Calculated properties

Task: estimate the the study of doping limits (r2SCAN, against HSE06's band edges) result for Sr3Sn2O7 in #63.
Answer: n-type Fermi-level limit below EC -0.22 eV and E_pin(p-type) − E_VBM 1.11 eV

Task: estimate the the study of doping limits (r2SCAN, against HSE06's band edges) result for Li5NbO5 in C2/m.
Answer: n-type Fermi-level limit below EC 0.03 eV

Q: What does the study of doping limits (r2SCAN+rVV10, against HSE06's band edges) give for antimony pentafluoride in #15?
A: The n-type Fermi-level limit below EC is 0.67 eV and the E_pin(p-type) − E_VBM is -0.05 eV.

Q: What does the study of doping limits (r2SCAN, against HSE06's band edges) give for Ga3AlN4 in #8?
A: The n-type Fermi-level limit below EC is -0.84 eV and the E_pin(p-type) − E_VBM is 0.30 eV.

Task: estimate the the study of doping limits (r2SCAN+rVV10, against HSE06's band edges) result for Mg5InAl9Te20 in #82.
Answer: n-type Fermi-level limit below EC 0.86 eV, E_pin(p-type) − E_VBM 0.93 eV and lesser of the p-type doping limit above EV and the n-type doping limit below EC 0.86 eV

Task: estimate the the study of doping limits (r2SCAN, against HSE06's band edges) result for Cs2Ga2TeSe3 in #1.
Answer: n-type Fermi-level limit below EC 0.41 eV

Q: What does the study of doping limits (r2SCAN+rVV10, against HSE06's band edges) give for SrSc2Te4 in Pnma?
A: The n-type Fermi-level limit below EC is -0.24 eV and the E_pin(p-type) − E_VBM is -0.70 eV.

Task: estimate the the study of doping limits (r2SCAN+rVV10, against HSE06's band edges) result for GaAlSbAs in #160.
Answer: n-type Fermi-level limit below EC -1.04 eV and E_pin(p-type) − E_VBM -0.71 eV

Q: What does the study of doping limits (r2SCAN+rVV10, against HSE06's band edges) give for AgCuCdSnSe4 in I-4?
A: The n-type Fermi-level limit below EC is 0.00 eV and the E_pin(p-type) − E_VBM is 0.22 eV.

Q: What does the study of doping limits (r2SCAN+rVV10, against HSE06's band edges) give for Ga14Se19 in C2?
A: The n-type Fermi-level limit below EC is 0.09 eV.

Q: What does the study of doping limits (r2SCAN, against HSE06's band edges) give for Cs4Ta3VN8 in #81?
A: The n-type Fermi-level limit below EC is -0.31 eV.

Q: What does the study of doping limits (r2SCAN+rVV10, against HSE06's band edges) give for BaMg2Sb2 in #164?
A: The n-type Fermi-level limit below EC is -0.55 eV, the E_pin(p-type) − E_VBM is -0.14 eV and the larger of the n-type and p-type doping limits is -0.14 eV.

Q: What does the study of doping limits (r2SCAN, against HSE06's band edges) give for AgAu6Sc7O14 in P63/m?
A: The n-type Fermi-level limit below EC is 1.94 eV and the E_pin(p-type) − E_VBM is -1.33 eV.

Q: What does the study of doping limits (r2SCAN, against HSE06's band edges) give for Cs2BeTiS4 in Fddd?
A: The n-type Fermi-level limit below EC is -0.06 eV.

Q: What does the study of doping limits (r2SCAN+rVV10, against HSE06's band edges) give for ZnZrSe3 in #164?
A: The n-type Fermi-level limit below EC is -0.44 eV.

Q: What does the study of doping limits (r2SCAN+rVV10, against HSE06's band edges) give for SnGe9 in P-1?
A: The n-type Fermi-level limit below EC is -0.55 eV and the E_pin(p-type) − E_VBM is -1.60 eV.